- LuOI (P4/nmm, #129): r2SCAN+rVV10 barrier to sliding 4.85 meV/Å², barrier to sliding, at the harder gap if there are two 4.85 meV/Å²
- TaNbO4Cl2 (P21/m): r2SCAN+rVV10 barrier to sliding 5.13 meV/Å², barrier to sliding, at the harder gap if there are two 5.13 meV/Å²
- PbCN₂ (Pnma, #62): r2SCAN+rVV10 barrier to sliding 8.85 meV/Å², barrier to sliding, at the harder gap if there are two 8.85 meV/Å²
- Bi₂S₃ (R3̄m, #166): r2SCAN+D4 barrier to sliding 1.68 meV/Å², barrier to sliding, at the harder gap if there are two 1.68 meV/Å²
- α-TiNBr (Pmmn): rev-vdW-DF2 barrier to sliding 3.40 meV/Å², barrier to sliding, at the harder gap if there are two 3.40 meV/Å²
- Zn₂P₂S₆ (C2/m, #12): r2SCAN+rVV10 barrier to sliding 1.16 meV/Å², barrier to sliding, at the harder gap if there are two 1.16 meV/Å²
- ZrInS₃Cl (P2₁/m, #11): r2SCAN+rVV10 barrier to sliding 5.51 meV/Å², barrier to sliding, at the harder gap if there are two 5.51 meV/Å²
- 2H-GaS: r2SCAN+rVV10 barrier to sliding 1.35 meV/Å², barrier to sliding, at the harder gap if there are two 1.35 meV/Å²